W substituting for Ta (site 2 of 2) in TaSi2C3 (Cm) (1 in 6) was studied in r2SCAN, where its ΔE_sub equals 1.13 eV.